First-principles data

When HfSi2O6 (space group C2/c) (ion: Cu, by: interstitial, directions: 1) is calculated with r2SCAN (on a learned potential's structures, which DFT didn't relax again where its forces were small, with any size correction from that potential's own relaxations), the migration barrier for interstitial Cu along the easiest path is 0.44 eV.
We ran hybrid DFT (HSE06) on Pb4GeTe5 (space group R-3m) and found that its calculated least direct gap is 0.97 eV and its calculated band gap with spin-orbit coupling is 0.14 eV.